tetragonal Co1 Hf5 Ru4 (space group P4/mmm) by MACE-MPA-0 (machine-learned potential) => lowest optical phonon at the zone centre (negative if imaginary) 42.30 cm⁻¹
C2H9N4O4As (space group Cc), at 0.5 GPa by rVV10 => lowest optical phonon at the zone centre (negative if imaginary) 36.48 cm⁻¹
rhombohedral N3 Zr4 (space group R-3m) by PET-MAD-S 1.6 (machine-learned potential) => lowest optical phonon at the zone centre (negative if imaginary) 96.37 cm⁻¹
tetragonal Cr1 Ni7 (space group P4/mmm) by PET-OMat-S (machine-learned potential) => lowest optical phonon at the zone centre (negative if imaginary) 146.9 cm⁻¹